First-principles data

r²SCAN+rVV10 gives CsTlZnI4 in P21/m a band centre from the valence band top (filled shells, Zn 3d) of -6.10 eV, an electrons per atom (filled shells, I 5p) of 5.5 and a band centre from the valence band top (filled shells, I 5p) of -1.25 eV.

r²SCAN+rVV10 gives K$_3$In$_2$As$_3$ in Cmce a band centre from the valence band top (filled shells, As 4s) of -9.69 eV, an electrons per atom (filled shells, As 4p) of 4.1 and a band centre from the valence band top (filled shells, As 4p) of -1.58 eV.

r²SCAN+rVV10 predicts that Rb2LiPbBr5 in Cmc21 has a band centre from the valence band top (filled shells, Br 4p) of -1.27 eV.

r²SCAN+rVV10 gives Cs$_2$TeI$_4$Br$_2$ in I4/mmm a band centre from the valence band top (filled shells, I 5p) of -1.32 eV, an electrons per atom (filled shells, Br 4p) of 5.5 and a band centre from the valence band top (filled shells, Br 4p) of -1.82 eV.

r²SCAN+rVV10 gives KLaCdBr$_6$ in P-31c a band centre from the valence band top (filled shells, Cd 4d) of -6.71 eV, an electrons per atom (filled shells, Br 4p) of 5.5 and a band centre from the valence band top (filled shells, Br 4p) of -0.91 eV.

r²SCAN+rVV10 predicts that K$_2$ZrTeSe$_2$ in Cmcm has a band centre from the valence band top (filled shells, Te 5p) of -1.34 eV, an electrons per atom (filled shells, Se 4p) of 4.8 and a band centre from the valence band top (filled shells, Se 4p) of -2.39 eV.

r²SCAN+rVV10 predicts that K$_2$Ge$_3$Cl$_8$ in C2/m has a band centre from the valence band top (filled shells, Cl 3p) of -2.39 eV.

r²SCAN+rVV10 predicts that CsBaPSe$_4$ in P2$_1$/m has a band centre from the valence band top (filled shells, Se 4p) of -1.83 eV.

r²SCAN+U+rVV10 gives CsBiCuBr$_6$ in P1 a band centre from the valence band top (filled shells, Cu 3d) of -3.45 eV, an electrons per atom (filled shells, Br 4p) of 5.4 and a band centre from the valence band top (filled shells, Br 4p) of -1.69 eV.

r²SCAN+rVV10 predicts that CeAgH$_2$Br$_8$ in P-1 has a band centre from the valence band top (filled shells, H 1s) of -4.88 eV, an electrons per atom (filled shells, Br 4p) of 5.2 and a band centre from the valence band top (filled shells, Br 4p) of -1.64 eV.

r²SCAN+rVV10 gives Na$_3$Tl$_4$AgCl$_8$ in R-3m a band centre from the valence band top (filled shells, Cl 3p) of -2.55 eV.

r²SCAN+rVV10 predicts that PuP$_2$H$_8$Cl$_6$ in Fm-3m has a band centre from the valence band top (filled shells, H 1s) of -6.06 eV, an electrons per atom (filled shells, Cl 3p) of 5.4 and a band centre from the valence band top (filled shells, Cl 3p) of -2.30 eV.

DFT (r2SCAN) gives Ag2BiGaS4 in Pmn21 a band centre from the valence band top (filled shells, Ga 4s) of -8.16 eV, an electrons per atom (filled shells, Ga 4p) of 1.7, an electrons per atom (filled shells, S 3p) of 4.7 and a band centre from the valence band top (filled shells, S 3p) of -2.76 eV.

r²SCAN+rVV10 predicts that TlAgTe$_3$ in C2/c has a band centre from the valence band top (filled shells, Te 5s) of -11.09 eV, an electrons per atom (filled shells, Te 5p) of 4.2 and a band centre from the valence band top (filled shells, Te 5p) of -2.60 eV.

r²SCAN+rVV10 predicts that Pb$_2$TcBr$_8$ in C2/m has a band centre from the valence band top (filled shells, Br 4p) of -1.98 eV.

r²SCAN+rVV10 gives ordered CsIn$_{0.5}$Ga$_{0.5}$Br$_3$ in Fm-3m a band centre from the valence band top (filled shells, Ga 4s) of -3.49 eV, an electrons per atom (filled shells, Ga 4p) of 1.1, an electrons per atom (filled shells, Br 4p) of 5.5 and a band centre from the valence band top (filled shells, Br 4p) of -2.68 eV.

r²SCAN+rVV10 predicts that Rb$_4$SrU$_3$S$_{12}$ in Im-3m has a band centre from the valence band top (filled shells, S 3p) of -2.03 eV.

DFT (r2SCAN) predicts that LaMgAuP$_2$ in P3m1 has a band centre from the valence band top (filled shells, P 3p) of -3.07 eV.

r²SCAN+rVV10 predicts that NaBaLaCl6 in P-31c has a band centre from the valence band top (filled shells, Cl 3p) of -0.77 eV.

r²SCAN+rVV10 predicts that K$_2$HfSeS$_2$ in Cmcm has a band centre from the valence band top (filled shells, S 3p) of -2.30 eV.

r²SCAN+rVV10 predicts that AgGaGeTe$_4$ in I-4 has a band centre from the valence band top (filled shells, Ge 4s) of -9.39 eV, an electrons per atom (filled shells, Ge 4p) of 2.5, an electrons per atom (filled shells, Te 5s) of 1.8, a band centre from the valence band top (filled shells, Te 5s) of -11.07 eV, an electrons per atom (filled shells, Te 5p) of 4.3 and a band centre from the valence band top (filled shells, Te 5p) of -2.57 eV.

r²SCAN+rVV10 gives RbLuSe2 in R-3m a band centre from the valence band top (filled shells, Se 4p) of -1.75 eV.

r²SCAN+U gives ULi2KBr6 in C2/c a band centre from the valence band top (filled shells, Br 4p) of -3.27 eV.

r²SCAN+rVV10 predicts that Cs$_5$TlBr$_6$ in C2/m has a band centre from the valence band top (filled shells, Br 4p) of -0.87 eV.